| Compound | Symmetry | System | Theory | Result |
|---|---|---|---|---|
| intermetallic CaAu5Cd | I-4m2 | - | r²SCAN | ρ_calc 13.54 g/cm³; energy of cohesion 3.34 eV per atom; total DOS at the Fermi energy 0.308 per eV per atom |
| Mn2Ir | Cmmm | - | r²SCAN | modulus of elasticity in shear 110 GPa; Young's modulus 271 GPa |
| HfTe4 | P4/mcc | - | r²SCAN | phonon mean free path at 50% cumulative lattice thermal conductivity at 300 K (BTE, r2SCAN) 42.9 nm; Γ_4ph/Γ_total of heat-carrying phonons at 300 K (r2SCAN, BTE) 2.8 % |
| intermetallic Pr2Pt4Al3 | Cmce | - | r²SCAN | volume per atom 18.8 A^3/atom |
| Li2ZnGeO4 | Pc | - | r²SCAN | ΔH_f -2.04 eV per atom |
| cubic K2O3Sn2 | - | temperature: 900, bands: hse06, carriers: electrons, doping: 19 | strained cells' levels (r2SCAN, without spin-orbit coupling) | deformation potential constant E_1 for electrons 2.1 eV |
| Ge2P4Sr3 | P21/c | - | derived from AMSET without the carriers' screening of phonons (r2SCAN's bands fitted to HSE06's, with spin-orbit coupling), and from the phonons' Boltzmann equation (r2SCAN+rVV10) | maximum p-type thermoelectric figure of merit at 600 K (κ_L scaled from 300 K) 0.096 |
| Ag2FeI4 | I-42m | - | r²SCAN | bulk modulus 14 GPa |
| strontium tungsten nitride Sr2W2N5 | Ima2 | - | HSE | net magnetization 0.00 Bohr magnetons per atom |
| Ag2P2Si | I-42d | - | HSE | calculated electronic band gap 0.63 eV |
| AcGe3 | P63/mmc | - | linear response in r2SCAN | electron-phonon coupling constant λ 0.79 |
| Al3NbO14Si2Sr3 | P321 | - | r²SCAN | volume per atom 12.8 A^3/atom |